DFT results

When BHBr(a) → BBr(a) + H(a) on the W(110) facet is calculated with optB88-vdW//rev-vdW-DF2 (remark: not checked against measurements), the ΔE of reaction with adsorbates at infinite separation is -0.15 eV.